Simulation summary

With DFT-r2SCAN, we obtain for AgPS2 (space group C2/c) an electron effective mass at 13° from [101] of 0.49 m0, a me*[010] of 3.4 m0 and an electron effective mass at 12° from [10−1] of 3.6 m0.
With DFT-r2SCAN, we obtain for lithium copper fluoride (Li2CuF5) (space group C2/c, monoclinic) a me* along c of 3.7 m0 and a me*[010] of 38 m0.
With DFT-r2SCAN, we obtain for cesium copper carbide (CsCuC2) (space group P4_2/mmc, tetragonal) an ab-plane effective electron mass of 0.47 m0 and a me* along c of 0.49 m0.
Calculations on lithium gallium molybdenum oxide (LiGaMo2O8) (space group P-1, triclinic) with DFT-r2SCAN yield an electron effective mass me* at 10° from a of 4.3 m0, an electron effective mass at 13° from the normal to the ab plane of 9.5 m0 and a me* at 14° from b of 22 m0.
Calculations on potassium calcium bromide (K2Ca3Br8) (space group C2/m, monoclinic) with r2SCAN+rVV10 yield a me*[010] of 0.37 m0, an effective mass of electrons at an angle of 7° to the crystallographic c axis of 0.45 m0 and an effective mass of conduction electrons along a direction inclined 7° to the reciprocal lattice vector a* of 0.49 m0.
Calculations on C10H12Br4N2Pb (space group C2/m, monoclinic) with r2SCAN+rVV10 yield an electron effective mass at 4° from the normal to the ab plane of 4.0 m0, a me*[010] of 8.9 m0 and an electron effective mass me* at 4° from a of 14 m0.
With r2SCAN+rVV10, we obtain for C10H8N2O7P2Sn3 (space group P-1, triclinic) an electron effective mass me* at 4° from a of 1.8 m0, an effective electron mass at 14° to the b* axis of 6.5 m0 and an electron effective mass at 3° from the normal to the ab plane of 24 m0.
With DFT-r2SCAN, we obtain for BaWO3(SeO3) (space group P2_1/c, monoclinic) a me*[010] of 1.2 m0, an effective mass of conduction electrons along a direction inclined 17° to the reciprocal lattice vector a* of 2.9 m0 and an effective mass of electrons at an angle of 17° to the crystallographic c axis of 6.7 m0.
With DFT-r2SCAN, we obtain for RhIr(BO3)2 (space group R-3, rhombohedral) an ab-plane effective electron mass of 2.9 m0 and a me* along c of 4.5 m0.
With DFT-r2SCAN, we obtain for calcium aluminum nitride (Ca3Al2N4) (space group C2/m, monoclinic) an electron effective mass at 11° from [101] of 0.26 m0, a me*[010] of 0.53 m0 and an electron effective mass at 8° from [10−1] of 0.57 m0.
With r2SCAN+U+rVV10, we obtain for rubidium thallium iron chloride (RbTlFe2Cl8) (space group C2/m, monoclinic) an effective mass of conduction electrons along a direction inclined 15° to the reciprocal lattice vector a* of 34 m0.
With DFT-r2SCAN, we obtain for neodymium terbium sulfide (NdTb3S6) (space group P2_1/m, monoclinic) a me*[010] of 0.42 m0, an electron effective mass at 4° from the normal to the ab plane of 0.93 m0 and an electron effective mass me* at 4° from a of 1.7 m0.
Calculations on Rb2Au(HF2)F4 (space group I4/mmm, tetragonal) with DFT-r2SCAN yield an ab-plane effective electron mass of 4.7 m0.
Calculations on ReCO4N3H6 (space group P-1, triclinic) with r2SCAN+rVV10 yield an electron effective mass me* at 7° from a of 3.5 m0 and a me* at 17° from b of 27 m0.
With r2SCAN+rVV10, we obtain for C7H10FN3O3S (space group P-1, triclinic) an electron effective mass at 9° from [1−10] of 7.6 m0, an electron effective mass at 24° from [110] of 33 m0 and an effective mass of electrons at an angle of 13° to the crystallographic c axis of 48 m0.
With DFT-r2SCAN, we obtain for GaNb3(PO4)6 (space group R3) an ab-plane effective electron mass of 6.6 m0 and a me* along c of 6.6 m0.
With r2SCAN+U, we obtain for monoclinic Li2V2(PO4)3 an electron effective mass me* at 4° from a of 8.3 m0 and an electron effective mass at 4° from the normal to the ab plane of 38 m0.
With r2SCAN+rVV10, we obtain for SnS2O6F2 (space group P2_1/c, monoclinic) an electron effective mass me* at 22° from a of 1.0 m0, a me*[010] of 1.4 m0 and an electron effective mass at 21° from [101] of 1.5 m0.
With DFT-r2SCAN, we obtain for thallium manganese chromium sulfide (TlMnCrS3) (space group P2_1/m, monoclinic) a me*[010] of 0.65 m0, an electron effective mass along the a axis of 1.1 m0 and a conduction-band effective mass normal to the (001) plane of 11 m0.
With DFT-r2SCAN, we obtain for thallium chromium vanadium sulfide (TlCr4VS8) (space group Cm, monoclinic) a me*[010] of 12 m0 and an electron effective mass at 23° from [101] of 15 m0.
Calculations on lithium silver uranium telluride (LiAgUTe3) (space group Cmcm, orthorhombic) with r2SCAN+rVV10 yield a me* along c of 1.5 m0, an electron effective mass along the a axis of 1.7 m0 and a me*[010] of 7.4 m0.
Calculations on ThZnPN (space group R-3m) with DFT-r2SCAN yield an ab-plane effective electron mass of 0.76 m0 and a me* along c of 0.59 m0.
Calculations on silver zinc indium selenide (AgZnInSe3) (space group Cm, monoclinic) with r2SCAN+rVV10 yield a me*[010] of 0.078 m0, an electron effective mass at 28° from the normal to the ab plane of 0.097 m0 and an electron effective mass me* at 28° from a of 0.10 m0.
Calculations on sodium lithium telluride (NaLiTe) (space group Pnma, orthorhombic) with r2SCAN+rVV10 yield an electron effective mass along the a axis of 0.24 m0, a me* along c of 0.25 m0 and a me*[010] of 0.25 m0.